β-Si3N4 (P63/m), C on Si's site next to Ge on Si's site, charge 0 by r2SCAN => atoms-in-molecules (AIM) charge of one nitrogen atom 3.1 Å from the defect's center -2.12 e, mean QTAIM charge q(Si) of 2 atoms 3.2 Å from the centre of the defect 3.10 e, mean QTAIM charge q(Si) of 2 atoms 3.3 Å from the centre of the defect 3.12 e, atoms-in-molecules (AIM) charge of one nitrogen atom 3.6 Å from the defect's center -2.34 e, mean QTAIM charge q(Si) of 2 atoms 4.2 Å from the centre of the defect 3.10 e